HSE06+SOC gives n-type carriers in anti-K2NiF4-type Sr4Sb2O a Seebeck coefficient at 900 K and a carrier concentration of 1e+18 cm⁻³ of -490 uV/K, a Seebeck coefficient at 900 K and a carrier concentration of 1e+19 cm⁻³ of -295 uV/K and a Seebeck coefficient at 900 K and a carrier concentration of 1e+20 cm⁻³ of -132 uV/K.

HSE06+SOC gives electrons in rhombohedral LaOF (R-3m) a Seebeck coefficient at 900 K and a carrier concentration of 1e+18 cm⁻³ of -746 uV/K, a Seebeck coefficient at 900 K and a carrier concentration of 1e+19 cm⁻³ of -547 uV/K, a Seebeck coefficient at 900 K and a carrier concentration of 1e+20 cm⁻³ of -349 uV/K and a Seebeck coefficient at 900 K and a carrier concentration of 1e+21 cm⁻³ of -152 uV/K.